DFT results

Compound  Symmetry  Case  Functional  Lowest optical phonon at the zone centre (negative if imaginary) [cm⁻¹]
InAl4As2Sb3  Cm  ε_[010] = -1%, uniaxial  PBEsol  39.01